DFT results

SrCaSi (Pnma, No. 62) by r²SCAN => theoretical direct gap E_g^dir 0.71 eV
Pb2SnO4 (lead-tin yellow type I) (P42/mbc, No. 135) by HSE06 => theoretical direct gap E_g^dir 3.31 eV
AuAsN2 (I-42d, No. 122) by HSE06 => theoretical direct gap E_g^dir 0.72 eV
Al2BiAs (I-42d, No. 122) by r2SCAN+rVV10 => theoretical direct gap E_g^dir 1.21 eV
Cd2As2O7 (cadmium pyroarsenate) (C2/c, No. 15) by HSE06 => theoretical direct gap E_g^dir 3.95 eV, theoretical band gap in the presence of spin-orbit coupling 3.70 eV
Mg3MoN4 (Pmn21, No. 31) by HSE06 => theoretical direct gap E_g^dir 4.41 eV, crystal density 3.67 g/cm³, energy relative to competing phases -42 meV/atom
BaGa2B2O7 (Cmcm) by HSE06 => theoretical direct gap E_g^dir 6.02 eV, crystal density 4.55 g/cm³, energy relative to competing phases -7 meV/atom
K2ZnSnSe4 (I-42m, No. 121) by HSE06 => theoretical direct gap E_g^dir 2.81 eV, theoretical band gap in the presence of spin-orbit coupling 2.67 eV, crystal density 4.27 g/cm³, energy relative to competing phases 16 meV/atom
LiIn2I3 (Pnma) by HSE06 => theoretical direct gap E_g^dir 2.64 eV
In4Se3S2 (C2/m) by r2SCANh => theoretical direct gap E_g^dir 1.15 eV, crystal density 5.36 g/cm³, energy relative to competing phases 99 meV/atom
GaAlN2 (Pna21, No. 33) by HSE06 => theoretical direct gap E_g^dir 4.40 eV, theoretical band gap in the presence of spin-orbit coupling 4.40 eV
CuIn2PSe2 (I-4m2) by HSE06 => theoretical direct gap E_g^dir 0.81 eV, theoretical band gap in the presence of spin-orbit coupling 0.75 eV, crystal density 5.30 g/cm³, energy relative to competing phases 2 meV/atom
La2O2Se (lanthanum oxyselenide) (P-3m1, No. 164) by HSE06 => theoretical direct gap E_g^dir 3.64 eV, theoretical band gap in the presence of spin-orbit coupling 3.24 eV
LaGaTeO6 (P-31c) by HSE06 => theoretical direct gap E_g^dir 5.40 eV
BiMnO(AsO4) (P-1, No. 2) by HSE06 => theoretical direct gap E_g^dir 3.50 eV, theoretical band gap in the presence of spin-orbit coupling 3.27 eV
BaCo2V2O8 (I41/acd) by r2SCAN+U => theoretical direct gap E_g^dir 2.88 eV